{"compound": "Ca1 O3 Zn2", "space_group": "Immm", "system": "on the lattice of SrZn2O3", "method": "mBJ", "electron effective mass [m0]": 0.39}
{"compound": "tetragonal scheelite BiVO4", "system": "-3% uniaxial strain along [001], other dimensions held", "method": "r2SCAN", "electron effective mass [m0]": 1.10}
{"compound": "C28H24N2O4Se4", "space_group": "P-1", "method": "HSE06+D3", "remark": "doubtful", "electron effective mass [m0]": 1.21}
{"compound": "ordered MoSe0.25Te1.75", "space_group": "Pm", "method": "vdW-DF-cx", "electron effective mass [m0]": 0.79}